First-principles data

At the HSE06 level, N on O's site in hexagonal La2O3 (P-3m1) (net spin 1 μB at charge +2 and 0 μB at charge +1) (remark: one charge is never the lowest (negative U); the host also self-traps holes; such barriers missed their lab check, and real ones can be far lower) shows a classical h⁺ capture barrier (CCD curve crossing, q_initial = +1) of 0.13 eV and a Marcus barrier for valence-band hole capture by the +1 charge state of 0.13 eV.